First-principles data

## Al_3 cluster on the clean RuO₂(110) surface, lowest-energy 3D or upright configuration
PBEsol results
remark: the slab's magnetism may be an artefact
closest Al···Al contact within the cluster: 2.49 Å
distance to the nearest surface O atom: 1.74 Å
Σm_Hirshfeld over the cluster atoms (spin only): 0.0 Bohr magnetons
adhesion energy from a single-point free-cluster reference at the supported geometry (positive if bound): 8.88 eV

## reaction HCl* → Cl* + H* on Si-terminated Mo₃Si(110) precovered with 8.9 Cl per nm², 1.35 nm² of surface per periodic cell
RPBE//rev-vdW-DF2 results
remark: the layer rearranges into a higher form than its reference, and a lower one may exist
energy barrier for the surface reaction from the adsorbed initial state: 1.96 eV
reverse barrier height, Eb,rev, from products at infinite separation on the surface: 1.14 eV
TS energy vs. gas-phase reactant: 1.96 eV

## 4H-SiC [P6₃mc], interstitial ruthenium atom, net spin moment: 1 μB for charge +1, 0 μB for charge 0, metastable defect configuration for charge 0
DD-r²SCAN results
remark: one charge is never the lowest (negative U); a lower electronic state was found; such values missed their lab check
FWHM at 0 K of the luminescence from hole capture by a centre of charge 0: 0.37 eV

## amorphous gallium zinc oxide with an atomic Ga:Zn ratio of 1:1, O atom (neighbours Ga at 1.86 Å (which has 3 O), Ga at 1.91 Å (4 O), Zn at 1.98 Å (4 O); 2.84 Å from the defect) at an O vacancy holding one H (charge -1; as H on metal; the missing O was bonded to 1 Ga and 3 Zn; nearest metals Ga at 1.8 Å, Zn at 2.6 Å, Zn at 2.6 Å, Zn at 2.7 Å and Ga at 2.8 Å)
HSE06 ΔSCF on r²SCAN geometries results
remark: not checked against measurements; a learned potential made the glass; metals trap two of the electrons; includes a lasting rearrangement of the glass; without the cell's charged background, about 0.2 eV higher per unit of positive charge
ΔEB(O 1s) with respect to the pristine-film O average: 0.32 eV